Computed values

We ran evGW@r²SCAN on GeSi4 (I-4m2) (at 1 GPa) and found that its calculated smallest direct gap is 1.131 eV.
We ran GGA-PBEsol on TaNbFe (Imma) (remark: without LO-TO splitting) and found that its highest zone-center phonon frequency is 348 cm-1.
We ran AM05 on Ag2SeS (Cm) and found that its volume is 20.1 Å³/atom.
When Sr4ZnCdP2As2 (Pm) is calculated with HSE06, the volume is 29.1 Å³/atom.
We ran r²SCAN on NbNi4 (I4/m) and found that its formation energy is -0.17 eV/atom.
We ran r²SCAN on strontium hexafluorogermanate (SrGeF6) (Fm-3m) ((111)-plane biaxial strain: -1.2%) and found that its static dielectric constant is 4.2.
When CdHgZn2Te4 (P-42m) is calculated with GGA-PBEsol, the elastic Debye temperature is 179.1 K.
When Ta2WMo (P4/mmm) is calculated with LAK, the density of states within about 0.2 eV of the Fermi level is 0.826 states/eV per atom and the mean Fermi velocity is 5.795 10⁵ m/s.
When SnC (P42/mnm) (+1% uniaxial strain along [001], other dimensions held) is calculated with r²SCAN (remark: doubtful), the static dielectric constant is 12.7.
When MgCdTeS (Pm) ([001]–[010] shear strain: +1.8%) is calculated with HSE06, the calculated smallest direct gap is 1.898 eV, the energy relative to the unstrained cell is 0.365 meV/atom and the shear stress is 0.219 GPa.
When LuNiAs (P63/mmc) is calculated with GGA-PBEsol, the elastic constant C44 is 57.15 GPa, the Poisson's ratio (Hill average) is 0.303, the longitudinal speed of sound in a polycrystal is 4.418 km/s, the transverse speed of sound in a polycrystal is 2.348 km/s and the elastic Debye temperature is 305.1 K.
We ran SevenNet-l3i5 (machine-learned potential) on CaCu2Te2 (P-3m1) (remark: doubtful: the cell is unstable against strain in DFT) and found that its elastic constant C11 is 79.55 GPa, its elastic constant C12 is 42.12 GPa, its elastic constant C13 is 38.51 GPa, its elastic constant C33 is 79.38 GPa and its elastic constant C44 is -47.43 GPa.